Simulation summary

- NaAgRhF₆ in P4₂nm: DFT (r2SCAN) E_form -1.96 eV/atom
- La₃Mg₉Ag₂ in Immm: DFT (r2SCAN) D(EF) 0.75 per eV per atom
- Ti₂TaPtN in P4/mmm: DFT (r2SCAN) EFG tensor eigenvalue Vzz for Ti -7.17 ×10²¹ V/m², electric field gradient asymmetry η at the titanium nucleus 0.36, Ti quadrupolar coupling magnitude 42.8 MHz, highest pure quadrupole resonance frequency of titanium 9.06 MHz, EFG tensor eigenvalue Vzz for Ta -31.6 ×10²¹ V/m², electric field gradient asymmetry η at the tantalum nucleus 0.00
- Cs₄H₂S in I4̄2d: r2SCAN+rVV10 mean net atomic charge of Cs from Bader analysis 0.75 e, mean net atomic charge of H from Bader analysis -0.77 e, mean net atomic charge of S from Bader analysis -1.47 e